Calculated properties

According to PBE, Ta3NbSi4 [Pmmm] has an electronic density of states near the Fermi level (within about 0.2 eV) of 0.590 states/eV per atom.
According to PBE, RuIr [No. 187] (ε_biax = -1% in the (0001) plane) has an electronic density of states near the Fermi level (within about 0.2 eV) of 0.912 states/eV per atom, an average electron speed at the Fermi level of 5.502 10⁵ m/s, an E_strain of 6.523 meV/atom and a ⟨σ∥⟩ (tension positive) of -7.568 GPa.
According to WC, Ti3CN2 [No. 71] has an electronic density of states near the Fermi level (within about 0.2 eV) of 0.360 states/eV per atom.
According to LAK, NbMoCN [No. 156] (+1.5% axial strain in the [0001] direction) has an electronic density of states near the Fermi level (within about 0.2 eV) of 0.269 states/eV per atom and an average electron speed at the Fermi level of 3.659 10⁵ m/s.